Simulation summary

We ran DFT (r2SCAN) on AlN, layered hexagonal, buckling suppressed by constraint, cation-site dopants Zn (16.7%) and Zr (16.7%) (epitaxially strained to the (0001) plane of the wurtzite phase at +3% biaxial strain, single Al32Zn8Zr8N48 SQS) (remark: not checked against measurements) and found that its energy relative to the wurtzite film is 157.8 meV per formula unit.

We ran r2SCAN+rVV10 on layered hexagonal (held flat) Al0.75Sc0.25N with Hf on 6.25% of the cation sites and compensating vacancies on 2.08% of the cation sites (clamped to the wurtzite phase's (0001) plane at +2% biaxial strain, one quasi-random Al32Sc12Hf3N48 cell) (remark: not checked against measurements) and found that its energy relative to the wurtzite film is 98.3 meV per formula unit.

We ran r2SCAN+rVV10 on AlN, layered hexagonal, buckling suppressed by constraint, cation-site dopants Zn (8.33%) and Zr (8.33%) (epitaxially strained to the (0001) plane of the wurtzite phase at +3% biaxial strain, single Al40Zn4Zr4N48 SQS) (remark: not checked against measurements) and found that its energy relative to the wurtzite film is 171.9 meV per formula unit.

When AlN, layered hexagonal, buckling suppressed by constraint, cation-site dopants Ca (16.7%) and Hf (16.7%) (epitaxially strained to the (0001) plane of the wurtzite phase at -1% biaxial strain, single Al32Ca8Hf8N48 SQS) is calculated with DFT (LDA) (remark: not checked against measurements), the energy relative to the wurtzite film is 330.8 meV per formula unit.

We ran DFT (PBEsol) on GaN, layered hexagonal, buckling suppressed by constraint, cation-site dopants Zn (8.33%) and Ti (8.33%) (epitaxially strained to the (0001) plane of the wurtzite phase at 0% biaxial strain, single Ga40Zn4Ti4N48 SQS) (remark: not checked against measurements) and found that its energy relative to the wurtzite film is 441.0 meV per formula unit.

We ran HSE06 on r2SCAN+rVV10 geometries on layered hexagonal (held flat) GaN with In on 8.33% of the cation sites (clamped to the wurtzite phase's (0001) plane at 0% biaxial strain, one quasi-random Ga44In4N48 cell) (remark: not checked against measurements) and found that its energy relative to the wurtzite film is 566.3 meV per formula unit.

We ran HSE06 on r2SCAN+rVV10 geometries on AlN, layered hexagonal, buckling suppressed by constraint, cation-site dopants Zn (8.33%) and Ti (8.33%) (epitaxially strained to the (0001) plane of the wurtzite phase at +3% biaxial strain, single Al40Zn4Ti4N48 SQS) (remark: not checked against measurements) and found that its energy relative to the wurtzite film is 162.3 meV per formula unit.

We ran r2SCAN+rVV10 on layered hexagonal (held flat) AlN with Mg on 8.33% of the cation sites and Si on 8.33% of the cation sites (clamped to the wurtzite phase's (0001) plane at +3% biaxial strain, one quasi-random Al40Mg4Si4N48 cell) (remark: not checked against measurements) and found that its energy relative to the wurtzite film is 209.2 meV per formula unit.

When GaN, layered hexagonal, buckling suppressed by constraint, cation-site dopants Mg (16.7%) and Hf (16.7%) (epitaxially strained to the (0001) plane of the wurtzite phase at +2% biaxial strain, single Ga32Mg8Hf8N48 SQS) is calculated with HSE06 on r2SCAN+rVV10 geometries (remark: not checked against measurements), the energy relative to the wurtzite film is 257.1 meV per formula unit.

When layered hexagonal (held flat) GaN with Lu on 33.3% of the cation sites (clamped to the wurtzite phase's (0001) plane at -2% biaxial strain, one quasi-random Ga32Lu16N48 cell) is calculated with DFT (LDA) (remark: not checked against measurements), the energy relative to the wurtzite film is 446.3 meV per formula unit.

We ran HSE06 on r2SCAN+rVV10 geometries on layered hexagonal (held flat) AlN with Ca on 8.33% of the cation sites and Ti on 8.33% of the cation sites (clamped to the wurtzite phase's (0001) plane at -1% biaxial strain, one quasi-random Al40Ca4Ti4N48 cell) (remark: not checked against measurements) and found that its energy relative to the wurtzite film is 438.8 meV per formula unit.

When Gd-substituted GaN in the layered hexagonal phase, kept flat, with Gd at 33.3% cation-site occupancy (epitaxially strained to the (0001) plane of the wurtzite phase at -1% biaxial strain, single Ga32Gd16N48 SQS) is calculated with DFT (LDA) (remark: not checked against measurements), the energy relative to the wurtzite film is 387.0 meV per formula unit.

When layered hexagonal AlN with Si donors on 6.25% of the cation sublattice and compensating metal-site vacancies on 2.08% of it, flat layers imposed (epitaxially strained to the (0001) plane of the wurtzite phase at -3% biaxial strain, single Al44Si3N48 SQS) is calculated with r2SCAN+rVV10 (remark: not checked against measurements), the energy relative to the wurtzite film is 638.6 meV per formula unit.